DFT results

Within ωB97M-V//ωB97X-D3(BJ), gas-phase negative ion formation via e⁻ + WOF → WF⁻ + O (remark: not checked against measurements) is found to have an E_th (thermochemical, 0 K) of 6.27 eV.
An O atom (neighbours Ga at 1.88 Å (which has 4 O), Ga at 1.89 Å (4 O), Ga at 1.95 Å (5 O); 1.97 Å from the defect) at an O vacancy (charge +2; the missing O was bonded to 2 Ga; nearest metals Ga at 2.4 Å, Ga at 2.7 Å, Ga at 3.0 Å, Ga at 3.3 Å and Ga at 3.5 Å) in amorphous Ga2O3 (1 eV broadening, energy scale calibrated to ZnO's measured peak) was studied in r²SCAN with a full core hole (remark: such values missed their lab check; a learned potential made the glass), where its photon energy at which the O K-edge absorption cross section first reaches 0.25 Mb equals 532.91 eV, its O K-edge XAS centroid (528–548 eV) equals 539.01 eV, its O K-edge XANES peak energy (peak 1 of 4) equals 534.1 eV, its energy of the 2nd of 4 peaks in the O K-edge XANES equals 537.4 eV, its O K-edge photoabsorption peak location (no. 3 of 4) equals 539.6 eV and its 4th peak energy in O K-XANES (of 4 peaks) equals 543.4 eV.
Within transition-state theory on HSE06-D3(BJ)//r²SCAN+rVV10, the reaction GeH4 → GeH3* + H* on bare Si0.5Ge0.5(100), with buckled dimers (p(2×2)) (1.22 nm² cell, gas at 10 Pa) (remark: r2SCAN+rVV10 missed its lab check on sticking probabilities; a by-product's leaving isn't counted; a lower path may exist; one random arrangement of the alloy; the product can fall back, so it assumes a further step that takes 1 s) is found to have a base-10 logarithm of the per-site net rate in s⁻¹ at 150 °C, assuming no competing reactions of 2.3, a base-10 logarithm of the per-site net rate in s⁻¹ at 250 °C, assuming no competing reactions of 2.1, a base-10 logarithm of the per-site net rate in s⁻¹ at 350 °C, assuming no competing reactions of 2.1 and a base-10 logarithm of the per-site net rate in s⁻¹ at 450 °C, assuming no competing reactions of 1.5.
wurtzite AlN co-doped with Mg (12.5% of cation sites) and Ge (12.5% of cation sites) (zero external stress, random alloy modelled by one Al36Mg6Ge6N48 SQS) was studied in HSE06 (remark: the same calculation in r2SCAN+rVV10 missed its lab check), where its squared thickness-mode coupling factor k_t² equals 6.5 %.